| crystal | space group | case | method | remark | result |
|---|---|---|---|---|---|
| fluorinated monoclinic HfO2(-111), with 18.3 F per nm² | - | O atom (bonded to C, and to Hf of the surface) of intact adsorbed HCOOH, coverage 0.76 per nm² | HSE06 ΔSCF on r²SCAN+rVV10 geometries | not checked against measurements; the surface is metastable, as it has a lower form; a bond of the surface opens | core-level O 1s binding-energy shift (relative to O bonded to C in gaseous HCOOH) 0.88 eV |
| fcc Rh Σ5 (310)[001] symmetric tilt grain boundary with Si segregant | - | Rh-site substitution, solute areal density 4.38 nm⁻² | r²SCAN | - | shortest Si-Rh distance 2.32 Å; Bader charge of the Si solute 1.06 e; expansion normal to the boundary, relative to the clean one -0.19 Å |
| rearrangement of Ti(NH2)Br4* into Ti(HBr)(NH)Br3* on the N/Ti termination of TiN(100) | - | - | rev-vdW-DF2 | this method missed its lab check | activation barrier from the adsorbed reactant 1.33 eV |
| gas-phase reaction SnMe(OH)3 → Sn(OH)3 + Me | - | - | a collision-limit estimate on r²SCAN-D4//PBE0-D3(BJ) | not checked against measurements | log10 of an upper bound on the high-pressure rate constant in s⁻¹ (200 °C) -9.8; log10 of an upper bound on the high-pressure rate constant in s⁻¹ (300 °C) -4.9; log10 of an upper bound on the high-pressure rate constant in s⁻¹ (400 °C) -1.4 |
| gaseous GeH2(CF3) | - | name: dihydrido(trifluoromethyl)germanium | binary-encounter-Bethe (BEB) theory on Hartree-Fock orbitals with an ωB97M-V threshold | not checked against measurements | peak total electron-impact ionization cross section 7.83 Å²; electron energy at the peak of the ionization cross section 93 eV |
| B-doped wurtzite GaN with B on 6.25% of cation sites | - | unstressed single-domain crystal, disorder represented by a single Ga45B3N48 quasirandom cell | LDA | not checked against measurements | piezoelectric constant e33 0.74 C/m²; piezoelectric constant e31 -0.44 C/m²; piezoelectric constant e15 -0.29 C/m²; piezoelectric constant e31,f of a clamped film -0.62 C/m² |
| Si(001) with an overlayer of SiO2 (model 2) | - | mean line of the regular Si atoms inside the amorphous SiO2 in a stack | PBEsol on HSE06 geometries | one small model of the interface; the frozen core made Si's shifts 12% too large in test molecules | standard deviation over atoms of the initial-state Si 2p shift 0.16 eV |
| gaseous SH(OEt)⁺ | - | doublet, cation of: ethoxohydridosulfur | ωB97X-D3(BJ) | - | S-H distance (center to ligand) 1.354 Å; S-O distance 1.554 Å; H-S-O angle 96 degrees |
| gas-phase reaction [Zn(nPr)2]2 → 2 Zn(nPr)2 | - | - | r²SCAN-D4//PBE0-D3(BJ) | not checked against measurements; the dimer is a loose pair | dissociation enthalpy at 298 K 28.9 kJ/mol |
| alpha-quartz silica | P3221, #154 | H at an interstitial site complexed with Zr incorporated on the Si sublattice (H(i)–Zr(Si)), charge 0, spin 1/2, about C1 symmetry, nucleus: O with 2 Si at 1.61 Å, 3.72 Å from the atom with the most spin | HSE | this charge is never the stable one | net p spin on the atom (in its PAW sphere) 0.015 electrons |
| Mg-doped wurtzite ZnO with Mg on 33.3% of cation sites | - | (0001)-oriented film at -2% biaxial strain, single Zn32Mg16O48 special quasirandom structure | GGA-PBEsol | not checked against measurements | static permittivity perpendicular to c (at fixed strain) 7.76; static permittivity along c (at fixed strain) 8.51 |
| a shorted capacitor of wurtzite Al0.67Sc0.33N (0001) between V-ended VN(111) electrodes | - | 8 cation planes thick, ordered alloy with zigzag chains of the rarer cation, rock-salt VN strained to fit the film, abrupt single-domain model | LDA on r²SCAN+rVV10 geometries | not checked against measurements; an electrode reconstructed | out-of-plane electric field in the film (negative if it opposes the polarization) 3.8 MV/cm |
| an isolated pair of neutral B and Xe atoms | - | lowest electronic state found, classical scattering by the repulsive part of the potential, by centre-of-mass energy | scalar-relativistic PBE0 | not checked against measurements | momentum-transfer cross section (at 100 eV) 3.10 Å²; momentum-transfer cross section (at 300 eV) 1.64 Å²; momentum-transfer cross section (at 1000 eV) 0.736 Å²; momentum-transfer cross section (at 3000 eV) 0.306 Å² |
| wurtzite gallium nitride | P63mc, #186 | P incorporated on the N sublattice complexed with As incorporated on the N sublattice (P(N)–As(N)), charge +2, C1 symmetry, local vibrational mode: the 2nd highest of 2, in a phonon gap | r²SCAN | its lab check passed, but had no case like this | harmonic wavenumber 448 cm-1 |
| magnesium oxide | Fm-3m, #225 | N incorporated on the O sublattice (N(O)) | r²SCAN with HSE06 band edges | such peaks were too low in GaN; this method missed its lab check on levels | emission peak if radiative (electron capture at charge 0) 2.76 eV |
| adsorbed CH3C(CH3)NCCH2 on Si-terminated NiSi2(111) | - | - | rev-vdW-DF2 | - | net Bader charge on the adsorbate -1.50 e; work function change on adsorption (one adsorbate per 1.15 nm²) -1.28 eV; highest harmonic wavenumber of the adsorbate 3035 cm-1 |
| zircon-type hafnium silicate | - | As incorporated on the O sublattice (As(O)) | DD-RSH-CAM | this method missed its lab check on levels | emission width at 300 K (hole capture at charge -1) 0.69 eV |
| bilayer H-MoTe2 with 3R-type AbA BcB stacking | - | ε_biaxial = -1%, registry given bottom first, anions in caps | optB86b-vdW | not checked against measurements | electrostatic potential step (vacuum above minus below) -51.0 mV; interlayer shear mode of rigid layers 15.7 cm-1; interlayer breathing mode of rigid layers 24.2 cm-1; splitting of the top two valence bands at K 60 meV; mean electrostatic potential at the upper layer's atoms minus the lower's -47.5 mV |
| InGaZnO4 in a low-density amorphous state at 5.24 g/cm³ | - | Zn atom (bonded to 5 O at 1.93 to 2.39 Å), melt-quench model no. 2, without defects | r²SCAN | such values missed their lab check; a learned potential made the glass | quadrupole coupling C_Q of ⁶⁷Zn -24.5 MHz; field-gradient asymmetry η 0.84 |
| one Sb atom on a substrate-free 1H-MoTe2 single layer with an isolated Te vacancy in the upper atomic plane of Te | - | - | HSE06+rVV10 on r²SCAN+rVV10 geometries | the same calculation in r2SCAN+rVV10 missed its lab check | binding energy (at its deepest site, against the free atom, positive if bound) 4.58 eV; energy relative to the free atom (at the transition state for passing through) 0.98 eV; energy relative to an adatom on the pristine sheet (at its deepest site) -4.09 eV; energy relative to an adatom on the pristine sheet (at the transition state for passing through) 1.47 eV |
| D022-Ga3Ti | - | single-crystalline, (001) top surface, I ∥ [100], specularity parameter p = 0 at all surfaces | r²SCAN + a Boltzmann size-effect model | not checked against measurements; its bulk resistivity comes from a calculation that missed its lab check | thin-film resistivity at 295 K (5 nm thick) 21.6 μΩ cm; thin-film resistivity at 295 K (10 nm thick) 16.7 μΩ cm; thin-film resistivity at 295 K (20 nm thick) 14.0 μΩ cm |
| hydrogenated amorphous silicon carbide (SiC:H) with 42% H (modelled as Si40C44H60) | - | reaction Si-C + H2 → Si-H + H-C of one molecule with one Si-C bond, at one 1.88 Å bond picked as typical, with the attacked Si bonded to 4 C, and the leaving C to 2 H and 2 Si at angles of 107°, 108° and 111° to the bond | transition-state theory on r²SCAN+rVV10 | not checked against measurements; the glass is a bond-switching model; other bonds change too; no tunnelling or back reaction | log10 of the prefactor in s⁻¹ (including the zero-point term, 900 °C) 9.4 |
| breaking of the Sn-O bond by aqueous F⁻ in tin silicate modeled as the cluster Sn(OH)3-OSi(OH)3 | - | 3 additional explicit water molecules, 1 M etchant, pathway in which the metal first binds the incoming group | ωB97M-V/SMD//B3LYP-D4 | this method missed its lab check; the change with temperature is unreliable; the metal has fewer neighbors than in many solids, so may react far more easily than its film; the metal may hold too few waters; ωB97M-V's barriers on metals are below measured ones; forms with a further bridge, which can be much lower, were left out | Gibbs energy barrier at 80 °C (largest rise from the reactants or any minimum reached first) 36.5 kJ/mol; log10 of the Eyring rate per bond in s⁻¹ (80 °C, 1 mol/L of etchant) 7.5 |
| amorphous In-Ga oxide (In:Ga = 1:1) | - | O atom (bonded to 4 In; 3.24 Å from the defect) at an O vacancy holding one H (charge -1; as H on metal; the missing O was bonded to 3 In; nearest metals In at 1.6 Å, In at 2.1 Å, Ga at 3.1 Å, In at 3.5 Å and In at 3.6 Å) | r²SCAN | such values missed their lab check; a learned potential made the glass; it may ionize in a larger cell; metals trap two of the electrons, and in HSE06 such forms are almost never as stable as charge +1 | quadrupole coupling C_Q of ¹⁷O 2.25 MHz; field-gradient asymmetry η 0.74 |
| the gas-phase dissociative ionization e⁻ + W(vinyl)Cl5 → WCl5⁺ + C2H3 + 2 e⁻ | - | - | ωB97M-V//ωB97X-D3(BJ) | not checked against measurements | thermochemical threshold energy at 0 K 10.05 eV |
| 3C-SiC | F-43m | Se on C's site, charge +1, 1 unpaired electron | HSE | - | on-site force constant of Se (in any direction) 21.9 eV/Å² |
| the reaction Si3H8* + I* → SiH3SiH2SiH2* + HI* on Si-terminated Mo3Si(110) | - | - | rev-vdW-DF2 | this method missed its lab check | activation barrier from the separately adsorbed reactants 1.16 eV |
| H2O adsorbed on Si-terminated C54-TiSi2(111) | - | - | optB88-vdW//rev-vdW-DF2 | the same calculation in rev-vdW-DF2 missed its lab check on binding energies | harmonic free energy of adsorption at 10 Pa (200 °C) 0.76 eV; harmonic free energy of adsorption at 10 Pa (300 °C) 0.97 eV; harmonic free energy of adsorption at 10 Pa (400 °C) 1.18 eV |
| RhBi2 | P21/c | r2SCAN structure, axes b < a < c | r²SCAN | - | mean Fermi velocity 5.36 ×10⁵ m/s |
| N on the O sublattice at the 180° domain boundary on (010) in polar orthorhombic HfO2 (Pca2_1, No. 29) | - | with the tetragonal pattern kept and the polar layers in register, at -1% biaxial strain across the polar axis, charge -1, defect at (0.25, 0.25, 0.25) of the non-polar parent's cell, 4-fold O site, one defect per 53 Å² of wall | r²SCAN+rVV10 | - | shortest bond of N (at its best place at the wall) 2.08 Å; Bader charge of N (at its best place at the wall) -1.73 e; shortest bond of N (in its preferred domain) 2.08 Å; Bader charge of N (in its preferred domain) -1.73 e |
| free-standing monolayer 1H-WSe2 with O in place of one Se of the upper face | - | periodically repeated sheet, 81 atoms in the repeat unit | r²SCAN+rVV10 | - | highest filled level relative to the vacuum (upper face) -5.39 eV; lowest empty level relative to the vacuum (upper face) -3.72 eV |
| unimolecular gas-phase decomposition of MoCl(CO)4 to MoCl(CO)3 + CO | - | - | PBE0-D3(BJ)//ωB97X-D3(BJ) | not checked against measurements | bond dissociation energy at 0 K 1.13 eV |